Calculated properties

Task: estimate the SCAN result for the (100) surface of InAl2As3 [I-4m2] (8.2 Å film) (remark: doubtful: it includes the strain energy of another functional's geometry).
Answer: surface energy σ 0.75 J m-2